Calculated properties

aluminum (Al), shear strain of +2.25% between the [001] and [110] directions by EAM (force field) => strain-induced change in total energy 0.833 meV atom⁻¹, shear stress σ$_s$ 0.717 GPa
In$_2$GaAlSb$_3$As (space group P1) by MACE-MPA-0 (machine-learned potential) => Voigt–Reuss–Hill shear modulus 21.77 GPa, VRH Young's modulus 56.50 GPa, highest Γ-point phonon frequency of the simulation cell 309.1 cm⁻¹, formation energy referenced to the Cm phases of In$_3$AlSb$_3$As and Ga$_3$AlSb$_3$As 1.454 meV atom⁻¹, Poisson's ratio from the Hill-averaged bulk and shear moduli 0.298, empirically estimated Vickers hardness 3.287 GPa